Simulation summary

Crystal; Space group; Case; Method; Remark; Result
beta-Si3N4; P63/m; Cd on Si's site, net spin 2 μB at charge 0 and 1 μB at charge -1; HSE06 hybrid DFT; "the spin is unsure; from an extrapolated curve; such values missed their lab check"; "relaxation energy in charge state 0, from the equilibrium geometry of charge state -1 0.53 eV; S (q = 0, from the q = -1 geometry) 9.6"
monoclinic HfO2; -; calcium at the hafnium position, total spin moment of 1 μB in the -1 charge state and 0 μB in the -2 charge state; r2SCAN meta-GGA; "one charge is never the lowest (negative U); from an extrapolated curve; such values missed their lab check"; "relaxation energy in charge state -1, from the equilibrium geometry of charge state -2 0.34 eV; S (q = -1, from the q = -2 geometry) 6.2"
quartz (O2Si); P3221; scandium at the silicon position, spin state with total moment 2 μB for defect charge +1 and 1 μB for defect charge 0, metastable form of the defect at charge +1; DD-r²SCAN; "the same atoms are lower as another defect; such values missed their lab check"; "relaxation energy in charge state +1, from the equilibrium geometry of charge state 0 1.50 eV; S (q = +1, from the q = 0 geometry) 27; ħω_eff, charge state q = +1, along the +1/0 configuration coordinate 48 meV; relaxation energy in charge state 0, from the equilibrium geometry of charge state +1 1.67 eV; S (q = 0, from the q = +1 geometry) 25; ħω_eff, charge state q = 0, along the +1/0 configuration coordinate 59 meV"
InGaZnO4; P2/m; vacancy of In next to a vacancy of O, with its cations ordered, on the In site with 6 O neighbours at a mean 2.19 Å and the O site with 3 In + 1 Zn neighbours at a mean 2.12 Å, net spin 2 μB at charge +1 and 1 μB at charge 0; HISS; "one charge is never the lowest (negative U); such values missed their lab check"; "relaxation energy in charge state +1, from the equilibrium geometry of charge state 0 1.42 eV; S (q = +1, from the q = 0 geometry) 48; ħω_eff, charge state q = +1, along the +1/0 configuration coordinate 26 meV; relaxation energy in charge state 0, from the equilibrium geometry of charge state +1 1.53 eV; S (q = 0, from the q = +1 geometry) 45; ħω_eff, charge state q = 0, along the +1/0 configuration coordinate 31 meV"
4H-SiC; P63mc; interstitial Ta, net spin 1 μB at charge 0 and 0 μB at charge -1; r2SCAN meta-GGA; such values missed their lab check; "relaxation energy in charge state 0, from the equilibrium geometry of charge state -1 0.37 eV; S (q = 0, from the q = -1 geometry) 6.6; ħω_eff, charge state q = 0, along the 0/-1 configuration coordinate 48 meV; relaxation energy in charge state -1, from the equilibrium geometry of charge state 0 0.32 eV; S (q = -1, from the q = 0 geometry) 5.5; ħω_eff, charge state q = -1, along the 0/-1 configuration coordinate 50 meV"
Si-I; -; cobalt interstitial, total spin moment of 2 μB in the +1 charge state and 1 μB in the 0 charge state; r2SCAN meta-GGA; "the spin is unsure; such values missed their lab check"; "relaxation energy in charge state +1, from the equilibrium geometry of charge state 0 0.04 eV; S (q = +1, from the q = 0 geometry) 1.3; ħω_eff, charge state q = +1, along the +1/0 configuration coordinate 30 meV; relaxation energy in charge state 0, from the equilibrium geometry of charge state +1 0.04 eV; S (q = 0, from the q = +1 geometry) 1.2; ħω_eff, charge state q = 0, along the +1/0 configuration coordinate 30 meV"
wurtzite GaN; -; titanium interstitial, total spin moment of 1 μB in the +3 charge state and 2 μB in the +2 charge state; r2SCAN meta-GGA; "from an extrapolated curve; such values missed their lab check"; relaxation energy in charge state +2, from the equilibrium geometry of charge state +3 0.89 eV